Calculated properties

According to r2SCAN, BaCaNi3Ge2 (barium calcium nickel germanide) (Pmma, #51) has a magnetic moment of 0.00 μB per atom. According to r2SCAN, LiCr4N5 (lithium chromium nitride) (C2/m, #12) has a magnetic moment of 0.00 μB per atom. At the r2SCANh level, Ga24In7P32Sb (P-43m, #215) shows a magnetic moment of 0.00 μB per atom. At the r2SCAN level, Zr8Co7Bi8 intermetallic (F-43m, #216) shows a magnetic moment of 0.00 μB per atom. At the r2SCAN level, RbHfO3 (rubidium hafnium oxide) (Pm-3m, #221) shows a magnetic moment of 0.20 μB per atom. At the r2SCAN+rVV10 level, K6CdAs2Se (R-3m) shows a magnetic moment of 0.00 μB per atom. At the HSE06 level, Lu2Hf2O7 (lutetium hafnium oxide) (Ama2, #40) shows a magnetic moment of 0.00 μB per atom. According to r2SCAN+rVV10, AsSSc (P4/nmm, #129) has a magnetic moment of 0.00 μB per atom. According to r2SCAN+U, ScMoO3 (scandium molybdenum oxide) (R3c, #161) has a magnetic moment of 0.00 μB per atom. At the r2SCAN level, Ba2Br2PRb (P63/mmc, #194) shows a magnetic moment of 0.00 μB per atom. At the r2SCAN+rVV10 level, ThHf2N4 (thorium hafnium nitride) (Pnma, #62) shows a magnetic moment of 0.00 μB per atom. At the r2SCAN+U level, Ba4CeMn3O32P8 (C2/m, #12) (remark: the magnetic order is undecided) shows a magnetic moment of 0.06 μB per atom. According to r2SCAN, Hf7N (hafnium nitride) (P63/mmc, #194) has a magnetic moment of 0.00 μB per atom. According to r2SCAN+rVV10, TaMoS (tantalum molybdenum sulfide) (P4/nmm, #129) has a magnetic moment of 0.00 μB per atom. At the r2SCAN level, ordered Rb0.5Li0.5MnAs (P4/nmm, #129) shows a magnetic moment of 0.00 μB per atom. According to PBEsol, CsGe2Ni3Si2 (R-3m, #166) has a magnetic moment of 0.00 μB per atom. At the r2SCAN level, Zn3In36CrN40 (zinc indium chromium nitride) (Pm, #6) shows a magnetic moment of 0.00 μB per atom. At the vdW-DF3-opt2 level, As2Ge3Te6 (R-3m, #166) shows a magnetic moment of 0.00 μB per atom. According to r2SCAN, Zr9Be8PbSi8Bi (P2/m) has a magnetic moment of 0.00 μB per atom. At the r2SCAN level, Os3P3Si4 (Im-3m, #229) shows a magnetic moment of 0.00 μB per atom. At the r2SCAN level, LiY2Br3 (lithium yttrium bromide) (I4/mmm, #139) shows a magnetic moment of 0.00 μB per atom. According to r2SCAN, BaPa2O6 (barium protactinium oxide) (C2/m, #12) has a magnetic moment of 0.00 μB per atom. At the r2SCAN+rVV10 level, AsS39Ta14W6 (Pm, #6) shows a magnetic moment of 0.00 μB per atom. At the r2SCAN level, HfPt5Sn intermetallic (P4/mmm, #123) shows a magnetic moment of 0.00 μB per atom. According to r2SCAN, ordered Cs1.5Li0.5Mo3Se4 (P-1, #2) has a magnetic moment of 0.00 μB per atom. According to r2SCAN, CsSc3Ir11Sb2 (cesium scandium iridium antimonide) (P4/mmm, #123) has a magnetic moment of 0.00 μB per atom. At the r2SCAN level, LaNiSb2 (lanthanum nickel antimonide) (P4/nmm, #129) shows a magnetic moment of 0.00 μB per atom. At the PBEsol level, UPt3 intermetallic (P63/mmc, #194) (remark: the magnetic order is undecided) shows a magnetic moment of 0.32 μB per atom. According to r2SCAN, AlKNaNi2Rh2Si3 (P4mm, #99) has a magnetic moment of 0.00 μB per atom. At the r2SCAN level, Sc8C3N (R-3m) shows a magnetic moment of 0.00 μB per atom. According to r2SCAN+rVV10, CoCrNbNiO6 (R-3, #148) (remark: the magnetic order is undecided) has a magnetic moment of 0.40 μB per atom. According to r2SCAN, Eu2Si (europium silicide) (Pnma, #62) has a magnetic moment of 4.67 μB per atom.